With r2SCAN+rVV10, we obtain for La6Si2SbTe3 (C2/m) an absorption cross section per unit volume of a small sphere in water from 400 to 700 nm of 12 μm²/μm³ and an absorption cross section per unit volume of a small sphere in water from 700 to 1350 nm of 5.7 μm²/μm³. Calculations on TaSnSb (Fddd) with r2SCAN yield an absorption cross section per unit volume of a small sphere in water from 400 to 700 nm of 9.0 μm²/μm³ and an absorption cross section per unit volume of a small sphere in water from 700 to 1350 nm of 3.5 μm²/μm³. With r2SCAN, we obtain for SmAuGe (P6<sub>3</sub>mc) an absorption cross section per unit volume of a small sphere in water from 400 to 700 nm of 17 μm²/μm³ and an absorption cross section per unit volume of a small sphere in water from 700 to 1350 nm of 1.6 μm²/μm³. Calculations on PuMgRuRh (F-43m) with r2SCAN yield an absorption cross section per unit volume of a small sphere in water from 400 to 700 nm of 13 μm²/μm³ and an absorption cross section per unit volume of a small sphere in water from 700 to 1350 nm of 4.3 μm²/μm³. With r2SCAN, we obtain for HfRuPtCu (Pmmm) an absorption cross section per unit volume of a small sphere in water from 400 to 700 nm of 8.7 μm²/μm³ and an absorption cross section per unit volume of a small sphere in water from 700 to 1350 nm of 4.5 μm²/μm³. Calculations on Zr<sub>10</sub>Ge<sub>7</sub> (P-31m) with r2SCAN yield an absorption cross section per unit volume of a small sphere in water from 400 to 700 nm of 13 μm²/μm³ and an absorption cross section per unit volume of a small sphere in water from 700 to 1350 nm of 5.8 μm²/μm³. Calculations on SiAs<sub>2</sub>Te<sub>4</sub> (R-3m) with r2SCAN+rVV10 yield an absorption cross section per unit volume of a small sphere in water from 400 to 700 nm of 6.1 μm²/μm³ and an absorption cross section per unit volume of a small sphere in water from 700 to 1350 nm of 2.1 μm²/μm³. With r2SCAN, we obtain for Mg3Cu7Si4 (C2/m) an absorption cross section per unit volume of a small sphere in water from 400 to 700 nm of 16 μm²/μm³ and an absorption cross section per unit volume of a small sphere in water from 700 to 1350 nm of 4.7 μm²/μm³.